| formula | case | theory | remark | result |
|---|---|---|---|---|
| Si(SiH<sub>3</sub>)<sub>2</sub>F-H + OH⁻ + N(CH<sub>3</sub>)<sub>4</sub>⁺ (aq), Si-H bond cleavage (Si cluster) | associative route in 1 M pre-associated etchant with 3 extra explicit solvent waters | LC-ωPBE-D3(BJ)/SMD//B3LYP-D4 | this method missed its lab check | relative Gibbs energy of the intermediate adduct (25 °C, separated reactants taken as zero) -22.3 kJ mol⁻¹; Gibbs free energy of TS2 (Si–H cleavage and 2 H transfers) relative to the separated reactants at 25 °C 27.7 kJ mol⁻¹; ΔG<sub>PC</sub> relative to isolated reactants (T = 25 °C) -92.7 kJ mol⁻¹ |
| Si–Si acid hydrolysis of Si(SiH<sub>3</sub>)<sub>2</sub>F-SiH<sub>3</sub> (silicon cluster model, aqueous, with H<sub>3</sub>O⁺) | with 3 extra explicit water molecules and 1 M etchant, via an associative route | ωB97M-V/SMD//B3LYP-D4 | this method missed its lab check; a structure keeps a stray imaginary mode; probably too high, as the hydronium must stay beside the bond | relative Gibbs energy of the intermediate adduct (25 °C, separated reactants taken as zero) 90.7 kJ mol⁻¹ |
| Si-O bond-breaking step in wet etching of low-k SiCOH (modeled by the Si(OSiH<sub>3</sub>)<sub>2</sub>(CH<sub>3</sub>)-OSiH<sub>3</sub> cluster) by H<sub>3</sub>PO<sub>4</sub> in water | with 3 extra explicit water molecules and 1 M etchant, via an associative route | ωB97M-V/C-PCM//B3LYP-D4 | this method missed its lab check | relative Gibbs energy of the intermediate adduct (25 °C, separated reactants taken as zero) 75.5 kJ mol⁻¹ |